Q: What does transition-state theory with Eckart tunneling on PW6B95-D3(BJ)//ωB97X-D3(BJ) give for the gas-phase reaction Al(CH3CH(CH3)O)(CH3)2 + SiCl(OSiH3)3 → Al(CH3CH(CH3)O)(CH3)Cl + Si(CH3)(OSiH3)3 (second reactant: a molecular model of a chloride; surface modeled: silica) (remark: not checked against measurements; the pair has a much lower bound form, so the molecule may stay on the site instead; another of the model's groups binds in the highest saddle, which may lie too low)?
A: The log₁₀[k∞(100 °C)/(cm³ molec⁻¹ s⁻¹)] is -24.2, the log₁₀[k∞(200 °C)/(cm³ molec⁻¹ s⁻¹)] is -23.0, the log₁₀[k∞(300 °C)/(cm³ molec⁻¹ s⁻¹)] is -22.1 and the log₁₀[k∞(400 °C)/(cm³ molec⁻¹ s⁻¹)] is -21.5.

Q: What does transition-state theory with Eckart tunneling on PW6B95-D3(BJ)//ωB97X-D3(BJ) give for the gas-phase protolysis NbCp(CO)4 + N2H4 → Nb(NH2NH)(CO)4 + CpH (remark: the same calculation in ωB97M-V missed its lab check on rates)?
A: The log₁₀[k∞(100 °C)/(cm³ molec⁻¹ s⁻¹)] is -34.7, the log₁₀[k∞(200 °C)/(cm³ molec⁻¹ s⁻¹)] is -30.6, the log₁₀[k∞(300 °C)/(cm³ molec⁻¹ s⁻¹)] is -27.8 and the log₁₀[k∞(400 °C)/(cm³ molec⁻¹ s⁻¹)] is -25.9.

Q: What does transition-state theory with Eckart tunneling on ωB97M-V//ωB97X-D3(BJ) give for the gas-phase reaction MoH2Cp2 + HOSiH2OSiH2OH → MoH(OSiH2OSiH2OH)Cp2 + H2 (path: direct proton transfer from the second OH; second reactant: a molecular model of a pair of neighbouring silanols; surface modeled: silica) (remark: not checked against measurements)?
A: The log₁₀[k∞(100 °C)/(cm³ molec⁻¹ s⁻¹)] is -38.3, the log₁₀[k∞(200 °C)/(cm³ molec⁻¹ s⁻¹)] is -33.7, the log₁₀[k∞(300 °C)/(cm³ molec⁻¹ s⁻¹)] is -30.6 and the log₁₀[k∞(400 °C)/(cm³ molec⁻¹ s⁻¹)] is -28.5.

Task: estimate the transition-state theory with Eckart tunneling on PW6B95-D3(BJ)//ωB97X-D3(BJ) result for Ni(dmap)2 + CH3 → Ni(CH3N(CH3)CH2C(CH3)O)(dmap) + CH4 in the gas phase (dmap: 1-dimethylamino-2-propoxide) (remark: not checked against measurements).
Answer: log₁₀[k∞(100 °C)/(cm³ molec⁻¹ s⁻¹)] -14.2, log₁₀[k∞(200 °C)/(cm³ molec⁻¹ s⁻¹)] -13.9, log₁₀[k∞(300 °C)/(cm³ molec⁻¹ s⁻¹)] -13.7 and log₁₀[k∞(400 °C)/(cm³ molec⁻¹ s⁻¹)] -13.5

Q: What does transition-state theory with Eckart tunneling on r2SCAN-D4//ωB97X-D3(BJ) give for the oxidative addition reaction CoCl2 + CH4 → CoH(CH3)Cl2 in the gas phase (remark: the same calculation in ωB97M-V missed its lab check on rates; needs a change of spin, so may be far slower; may be far slower at low pressure)?
A: The log10 reaction rate constant at 100 °C in the infinite-pressure limit (spin-doublet route, k in cm³ molecule⁻¹ s⁻¹) is -31.8, the log10 reaction rate constant at 200 °C in the infinite-pressure limit (spin-doublet route, k in cm³ molecule⁻¹ s⁻¹) is -27.6, the log10 reaction rate constant at 300 °C in the infinite-pressure limit (spin-doublet route, k in cm³ molecule⁻¹ s⁻¹) is -24.8 and the log10 reaction rate constant at 400 °C in the infinite-pressure limit (spin-doublet route, k in cm³ molecule⁻¹ s⁻¹) is -22.8.

Task: estimate the transition-state theory with Eckart tunneling on CCSD(T)//ωB97X-D3(BJ) result for the gas-phase protolysis Sn(CH3)4 + HBr → Sn(CH3)3Br + CH4 (remark: the same calculation in ωB97M-V missed its lab check on rates; its basis overbinds saddles with such heavy atoms, so the barrier is probably too low).
Answer: log₁₀[k∞(100 °C)/(cm³ molec⁻¹ s⁻¹)] -24.3, log₁₀[k∞(200 °C)/(cm³ molec⁻¹ s⁻¹)] -21.9, log₁₀[k∞(300 °C)/(cm³ molec⁻¹ s⁻¹)] -20.3 and log₁₀[k∞(400 °C)/(cm³ molec⁻¹ s⁻¹)] -19.1

Task: estimate the transition-state theory with Eckart tunneling on CCSD(T)//ωB97X-D3(BJ) result for the gas-phase conversion of Si(NH2)(OCH3)3 to Si(NH2)2(OCH3)2 via protonolysis by NH3 with release of CH3OH (remark: the same calculation in ωB97M-V missed its lab check on rates).
Answer: log₁₀[k∞(100 °C)/(cm³ molec⁻¹ s⁻¹)] -30.9, log₁₀[k∞(200 °C)/(cm³ molec⁻¹ s⁻¹)] -27.5, log₁₀[k∞(300 °C)/(cm³ molec⁻¹ s⁻¹)] -25.2 and log₁₀[k∞(400 °C)/(cm³ molec⁻¹ s⁻¹)] -23.6

Q: What does transition-state theory with Eckart tunneling on CCSD(T)//ωB97X-D3(BJ) give for the metathesis reaction HfI4 + SiH2Cl2 → HfHI3 + SiHCl2I in the gas phase (remark: not checked against measurements; its basis overbinds saddles with such heavy atoms, so the barrier is probably too low)?
A: The log₁₀[k∞(100 °C)/(cm³ molec⁻¹ s⁻¹)] is -29.5, the log₁₀[k∞(200 °C)/(cm³ molec⁻¹ s⁻¹)] is -26.4, the log₁₀[k∞(300 °C)/(cm³ molec⁻¹ s⁻¹)] is -24.4 and the log₁₀[k∞(400 °C)/(cm³ molec⁻¹ s⁻¹)] is -22.9.